We ran PBEsol on TiCo2P2 in P-3m1 (remark: doubtful: the average over energy may be far from the value at the Fermi level itself, and can even change the other way) and found that its electronic density of states near the Fermi level (within about 0.4 eV) is 0.727 states/eV per atom. We ran PBEsol on TiPtNiCd in I4̄m2 and found that its electronic density of states near the Fermi level (within about 0.4 eV) is 0.762 states/eV per atom. We ran HSE06 on CoPdMnNi in R3m (1 + 1 superlattice) (remark: doubtful: it relaxed to a cell whose proportions differ from the given one's by over 8%) and found that its electronic density of states near the Fermi level (within about 0.4 eV) is 0.263 states/eV per atom, its electron spin polarization in an energy window around EF is -11.65 % and its highest spin magnetic moment among all atomic sites is 4.177 μ_B. When BaSrMgZnN in Pmmm (1 + 1 superlattice) is calculated with PBEsol, the electronic density of states near the Fermi level (within about 0.4 eV) is 0.643 states/eV per atom and the maximum zone-centre phonon frequency ω_max of the modelled cell is 583.5 1/cm. We ran LDA on Pt₂Pd₂Ni₂AlGa in Pmmm (2 + 2 superlattice) and found that its electronic density of states near the Fermi level (within about 0.4 eV) is 0.915 states/eV per atom, its electron spin polarization in an energy window around EF is -9.18 % and its highest spin magnetic moment among all atomic sites is 0.179 μ_B. When YCu₃P₂ in P3̄m1 is calculated with PBEsol, the electronic density of states near the Fermi level (within about 0.4 eV) is 0.115 states/eV per atom. We ran r2SCAN on Ru2Co2Cu2AlGa in P4mm (1 + 1 superlattice) and found that its electronic density of states near the Fermi level (within about 0.4 eV) is 0.786 states/eV per atom, its electron spin polarization in an energy window around EF is -58.56 % and its highest spin magnetic moment among all atomic sites is 1.442 μ_B. When IrRhSi₂ in P2₁/m (1 + 1 superlattice) is calculated with PBEsol, the electronic density of states near the Fermi level (within about 0.4 eV) is 0.330 states/eV per atom. We ran r2SCAN on MnFeCo₂Si₂ in Pmc2₁ (1 + 1 superlattice) and found that its electronic density of states near the Fermi level (within about 0.4 eV) is 0.472 states/eV per atom, its electron spin polarization in an energy window around EF is -46.32 % and its highest spin magnetic moment among all atomic sites is 3.366 μ_B. When Ni2N in Pnnm is calculated with MGGAC, the electronic density of states near the Fermi level (within about 0.4 eV) is 0.868 states/eV per atom. When Ti₂Ir₂SiGe in Pmn2₁ is calculated with HSE06, the electronic density of states near the Fermi level (within about 0.4 eV) is 0.502 states/eV per atom. We ran PBEsol on GdYIn₂Al₄ in P4/mmm (1 + 1 superlattice) and found that its electronic density of states near the Fermi level (within about 0.4 eV) is 0.422 states/eV per atom, its electron spin polarization in an energy window around EF is -16.16 %, its Voigt–Reuss–Hill shear modulus is 55.83 GPa, its Young's modulus (Voigt–Reuss–Hill average) is 133.2 GPa, its C11 is 143.0 GPa and its C12 is 42.20 GPa. When Y₂Ni₂Au in Cmmm is calculated with TM, the electronic density of states near the Fermi level (within about 0.4 eV) is 0.757 states/eV per atom. We ran TM on Y₄CdPdAg₂ in P4/nmm (2 + 2 superlattice) and found that its electronic density of states near the Fermi level (within about 0.4 eV) is 0.779 states/eV per atom. We ran PBEsol on AlGaTe2 in P4/nmm (4 + 4 superlattice) and found that its electronic density of states near the Fermi level (within about 0.4 eV) is 0.417 states/eV per atom. When IrGe in P6₃/mmc is calculated with SOGGA, the electronic density of states near the Fermi level (within about 0.4 eV) is 0.355 states/eV per atom, the Voigt–Reuss–Hill shear modulus is 71.27 GPa, the Young's modulus (Voigt–Reuss–Hill average) is 192.7 GPa, the C11 is 255.0 GPa, the C12 is 194.5 GPa and the C13 is 160.2 GPa.